With PBE+D3(BJ), we obtain for I-AuBr (I41/amd, No. 141) ((110) in-plane biaxial strain of -1%) (remark: without LO-TO splitting) an ω_max(Γ) of 237 1/cm.
Calculations on KMgBi (P4/nmm) with PBEsol (remark: without LO-TO splitting) yield an ω_max(Γ) of 249 1/cm.
With BLYP, we obtain for a 2D slab of BiTeI (biaxial in-plane strain ε = +2%) (remark: without LO-TO splitting) an ω_max(Γ) of 132 1/cm.
With PET-MAD-S 1.6 (machine-learned potential), we obtain for Al3InN4 (P-43m, No. 215) (remark: without LO-TO splitting) an ω_max(Γ) of 705 1/cm.
Calculations on SrHf3O6 (P4/mmm, No. 123) with MACE-MPA-0 (machine-learned potential) (remark: without LO-TO splitting) yield an ω_max(Γ) of 741 1/cm.
With SevenNet-0 (machine-learned potential), we obtain for Au3Cd2 (P-3m1, No. 164) (remark: without LO-TO splitting) an ω_max(Γ) of 142 1/cm.
Calculations on Hf4Sn3Ge (P-43m, No. 215) with MACE-MPA-0 (machine-learned potential) (remark: without LO-TO splitting) yield an ω_max(Γ) of 203 1/cm.
Calculations on Nb4N2O (P-6m2, No. 187) with MACE-MPA-0 (machine-learned potential) (remark: without LO-TO splitting) yield an ω_max(Γ) of 775 1/cm.